| crystal | symmetry | system | method | result |
|---|---|---|---|---|
| MnTe4Ti | P-3m1, no. 164 | strained +1.5% in shear between [11-20] and [0001] | PBEsol+DMFT | largest lasting moment of a d shell in the paramagnet 3.089 μB; largest instantaneous moment of a d shell 3.323 μB |
| Ge2TiV2W | P4mm, no. 99 | - | PBEsol+DMFT | largest lasting moment of a d shell in the paramagnet 0.124 μB; largest instantaneous moment of a d shell 1.815 μB; mass enhancement of the quasiparticles 1.165 |
| AlMoRh2 | P4/mmm, no. 123 | - | PBEsol+DMFT | largest lasting moment of a d shell in the paramagnet 0.129 μB; largest instantaneous moment of a d shell 1.789 μB; mass enhancement of the quasiparticles 1.139 |
| Mg5NiO6 | C2/m, no. 12 | - | PBEsol+DMFT | largest lasting moment of a d shell in the paramagnet 1.884 μB; largest instantaneous moment of a d shell 1.913 μB |
| LaIrRh | Imma | - | PBEsol+DMFT | largest lasting moment of a d shell in the paramagnet 0.051 μB; largest instantaneous moment of a d shell 1.247 μB; mass enhancement of the quasiparticles 1.052 |
| Rh2In3 | P-3m1 | -2.4% uniaxial strain along [0001] | PBEsol+DMFT | largest lasting moment of a d shell in the paramagnet 0.048 μB; largest instantaneous moment of a d shell 1.128 μB; mass enhancement of the quasiparticles 1.082 |
| Ni2In-type CoGeMn | - | uniaxially strained by +3% along [11-20], zero transverse strain | PBEsol+DMFT | largest lasting moment of a d shell in the paramagnet 3.231 μB; largest instantaneous moment of a d shell 3.452 μB |
| AlMg2Ru | P63/mmc, no. 194 | - | PBEsol+DMFT | largest lasting moment of a d shell in the paramagnet 0.063 μB; largest instantaneous moment of a d shell 1.297 μB; mass enhancement of the quasiparticles 1.083 |
| NbW3 | P42/mmc | - | PBEsol+DMFT | largest lasting moment of a d shell in the paramagnet 0.081 μB; largest instantaneous moment of a d shell 1.707 μB; mass enhancement of the quasiparticles 1.031 |
| Al3CoNiPt | P4mm, no. 99 | - | PBEsol+DMFT | largest lasting moment of a d shell in the paramagnet 0.186 μB; largest instantaneous moment of a d shell 1.330 μB; mass enhancement of the quasiparticles 1.222 |
| Ge2Mo3SiTi3 | P-62m, no. 189 | [0001] axis strained uniaxially by -2% | PBEsol+DMFT | largest lasting moment of a d shell in the paramagnet 0.146 μB; largest instantaneous moment of a d shell 1.750 μB; mass enhancement of the quasiparticles 1.141 |
| CoHf2N | Cmcm, no. 63 | [010] axis strained uniaxially by -0.8% | PBEsol+DMFT | largest lasting moment of a d shell in the paramagnet 0.294 μB; largest instantaneous moment of a d shell 1.453 μB; mass enhancement of the quasiparticles 1.305 |
| Al2CuMo | Pmmm, no. 47 | - | PBEsol+DMFT | largest lasting moment of a d shell in the paramagnet 0.163 μB; largest instantaneous moment of a d shell 1.750 μB; mass enhancement of the quasiparticles 1.098 |
| SrMo2Si2C | P4/mmm | - | PBEsol+DMFT | largest lasting moment of a d shell in the paramagnet 0.179 μB; largest instantaneous moment of a d shell 1.725 μB; mass enhancement of the quasiparticles 1.149 |
| MoNbSi5Ti | P4/mmm, no. 123 | - | PBEsol+DMFT | largest lasting moment of a d shell in the paramagnet 0.186 μB; largest instantaneous moment of a d shell 1.753 μB; mass enhancement of the quasiparticles 1.114 |
| Ni3Sn-type InNi3 | - | (11-20) biaxial strain, ε = +3% | PBEsol+DMFT | largest lasting moment of a d shell in the paramagnet 0.209 μB; largest instantaneous moment of a d shell 1.010 μB; mass enhancement of the quasiparticles 1.937 |
| TiW3 | Ama2, no. 40 | - | PBEsol+DMFT | largest lasting moment of a d shell in the paramagnet 0.113 μB; largest instantaneous moment of a d shell 1.588 μB; mass enhancement of the quasiparticles 1.044 |
| Ag2NiSnTe4 | I-42m, no. 121 | - | PBEsol+DMFT | largest lasting moment of a d shell in the paramagnet 0.362 μB; largest instantaneous moment of a d shell 1.032 μB; mass enhancement of the quasiparticles 1.506 |
| Ti2WAl5 | Pmmm | - | PBEsol+DMFT | largest lasting moment of a d shell in the paramagnet 0.108 μB; largest instantaneous moment of a d shell 1.622 μB; mass enhancement of the quasiparticles 1.075 |
| Hf4NiAl | I422 | - | PBEsol+DMFT | largest lasting moment of a d shell in the paramagnet 0.059 μB; largest instantaneous moment of a d shell 1.032 μB; mass enhancement of the quasiparticles 1.038 |
| TiZr2S3Se3 | P3m1 | - | PBEsol+DMFT | largest lasting moment of a d shell in the paramagnet 0.041 μB; largest instantaneous moment of a d shell 1.431 μB |
| CaF2-type nickel disilicide | - | [110] axis strained uniaxially by +2% | PBEsol+DMFT | largest lasting moment of a d shell in the paramagnet 0.025 μB; largest instantaneous moment of a d shell 0.974 μB; mass enhancement of the quasiparticles 1.062 |
| CoFeNi4 | Pmm2, no. 25 | - | PBEsol+DMFT | largest lasting moment of a d shell in the paramagnet 2.329 μB; largest instantaneous moment of a d shell 2.643 μB |
| Ti6Se5O | P-62m | - | PBEsol+DMFT | largest lasting moment of a d shell in the paramagnet 0.072 μB; largest instantaneous moment of a d shell 1.590 μB; mass enhancement of the quasiparticles 1.293 |